Computed values

Bi4Pd3PtSc4 (space group P-43m, No. 215) was studied in r2SCAN, where its lowest optical phonon frequency at Γ (imaginary shown as negative) equals 70.37 1/cm.
Al2C3Ta (space group P-3m1, No. 164) ((10-10) in-plane biaxial strain of +2%) was studied in BEEF-vdW, where its DOS within ~0.2 eV of E_F equals 0.294 states/eV per atom, its elastic strain energy equals 10.63 meV/atom and its average of the two in-plane principal stresses (tension taken as positive) equals 8.132 GPa.
FeMn2Si (space group F-43m, No. 216) was studied in r2SCAN (remark: not the ground state), where its DOS within ~0.2 eV of E_F equals 0.464 states/eV per atom, its average Fermi velocity equals 4.047 10⁵ m/s, its near-E_F spin polarization equals 32.77 % and its maximum site-projected spin moment equals 3.328 μ_B.
BiInS3 (space group Cmc2_1, No. 36) was studied in PET-OMat-S+D3(BJ) (machine-learned potential), where its K_0 equals 34 GPa.
Within r2SCAN+rVV10, CSi3 (space group R3m, No. 160) (under 5 GPa pressure) is found to have a calculated E_g of 0.00 eV.
Within PBEsol+SOC, moncheite (PtTe2) (+0.5% uniaxial deformation along [11-20]) is found to have a DOS within ~0.2 eV of E_F of 0.446 states/eV per atom and an average Fermi velocity of 5.012 10⁵ m/s.
Within PBEsol, ordered Mg0.5Hg0.25Zn0.25Te0.75S0.25 (space group Cm, No. 8) is found to have a volume per atom of 29.3 A^3/atom.
Within r2SCAN, ordered Mg0.25Cd0.25Zn0.5S (space group R3m, No. 160) (-2.4% uniaxial deformation along [11-20]) is found to have a volume per atom of 21.5 A^3/atom.
Within rVV10, TiSnTe4 (space group P3m1) is found to have a formation energy of -0.32 eV/atom.
CuSr2 (space group Fm-3m, No. 225) was studied in rev-vdW-DF2 (remark: doubtful: the average over energy may be far from the value at the Fermi level itself, and can even change the other way), where its DOS within ~0.2 eV of E_F equals 1.059 states/eV per atom.
Within MACE-MPA-0 (machine-learned potential), MnAu3S4 (space group I-42m) (remark: doubtful: it relaxed to a cell whose proportions differ from the given one's by over 8%) is found to have a volume per atom of 21.5 A^3/atom.
As6Ga5In (space group P31m, No. 157) (+3% uniaxial deformation along [11-20]) was studied in r2SCAN, where its lowest optical phonon frequency at Γ (imaginary shown as negative) equals 55.70 1/cm.